- Sr3TaNbO8 (strontium tantalum niobium oxide) [R3m]: DFT (PBEsol) (remark: doubtful: the cell and its end members may not have kept one structure) energy relative to the composition-weighted average of Sr3Ta2O8 and Sr3Nb2O8 in their R-3m forms 0.070 meV atom⁻¹